DFT results

SiO2 on 4H-SiC(11-20), Si atom (bonded to 3 C at 1.89 to 1.94 Å and 1 Si at 2.43 Å; 1.5 Å from the defect's centre; 0.7 Å into the 4H-SiC from the interface) at an O vacancy (charge 0; 0.6 Å into the amorphous SiO2 from the interface) in a stack / PBEsol ΔSCF on HSE06 geometries (remark: atoms' shifts narrowly missed their lab check; one small model of the interface; the frozen core made Si's shifts 12% too large in test molecules) / core-level Si 2p binding-energy shift (relative to the same atom without the defect): -0.57 eV / initial-state part of the Si 2p shift (relative to the same atom without the defect): -0.19 eV / final-state (screening) part of the Si 2p shift (relative to the same atom without the defect): -0.38 eV